DFT results

At the r2SCAN meta-GGA level, a neutral Ca-site vacancy (site 3 of 3) in Zn₆Ca₅Sr (C2/m) (36-atom cell, from the pure elements) shows an E_form of 1.73 eV. According to PET-OMAD-S (machine-learned potential), a neutral Pb-site vacancy in Pb₃Zr₅Te (P6₃/mcm) (36-atom cell, from the pure elements) has an E_form of 2.74 eV. At the vdW-DF3-opt2 level, a neutral P-on-Au antisite in La2Pd3AuP4 (P-4m2) (40-atom cell, from the pure elements) (remark: doubtful: it includes the strain energy of another functional's geometry) shows an E_form of 1.01 eV. At the DFT (PBEsol) level, a neutral Zr-site vacancy in TiZrMg₂N₄ (P2/m) (48-atom cell, from the pure elements) (remark: doubtful) shows an E_form of 10.61 eV. According to DFT-LDA, a neutral In vacancy (site 6 of 8) in In8As3Sb5 (R3m) (48-atom cell, from the pure elements) (remark: doubtful: it includes the strain energy of another functional's geometry) has an E_form of 2.53 eV. According to PET-OMat-S (machine-learned potential), a neutral Co-on-Ta antisite in TaNbRu4Co2 (Pmm2) (32-atom cell, from the pure elements) has an E_form of 2.02 eV. According to r²SCAN+SOC, a neutral Pd-on-Ga antisite defect (site 3 of 3) in Ga₄AuPd₃Ca₂ (P-4m2) (30-atom cell, from the pure elements) (remark: doubtful: it includes the strain energy of another functional's geometry) has an E_form of 0.59 eV. At the HSE06 hybrid DFT level, a neutral Rh-site vacancy in InNiRhZr (F-43m) (32-atom cell, from the pure elements) (remark: doubtful: it includes the strain energy of another functional's geometry) shows an E_form of 1.60 eV. At the MS-B86bl level, a neutral N-site vacancy (next to 3 Hf and 3 Zr) in TaZr₂HfN₄ (P3m1) (32-atom cell, from the pure elements) (remark: doubtful: it includes the strain energy of another functional's geometry) shows an E_form of 3.10 eV. At the r²SCAN+D3(BJ)-ATM level, a neutral O-site vacancy (3-fold site) in VZrO₄ (P2/c) (24-atom cell, from the pure elements) (remark: doubtful: it includes the strain energy of another functional's geometry) shows an E_form of 4.72 eV. According to vdW-DF-cx, a neutral S-on-Se antisite defect (site 7 of 7) in Zn₈SSe₇ (R3m) (48-atom cell, from the pure elements) (remark: doubtful: it includes the strain energy of another functional's geometry) has an E_form of -0.44 eV. At the HSE06 hybrid DFT level, a neutral F vacancy in MnS2O6F2 (P-3) (33-atom cell, from the pure elements) (remark: doubtful: it includes the strain energy of another functional's geometry) shows an E_form of 3.90 eV.